[r2SCAN+rVV10] tellurium adatom on a free-standing trigonal-prismatic (2H) MoS2 monolayer: thermodynamically stable charge state with the Fermi level at mid-gap = 0.00 e
[HSE06] O interstitial inside the layer of free-standing monolayer 2H-WSe2: thermodynamically stable charge state with the Fermi level at mid-gap = 0.00 e, unique stable charge state = 0.00 e